r2SCAN+rVV10 gives NiGaF7 (Pmma) a net magnetization of 0.0 μB/atom.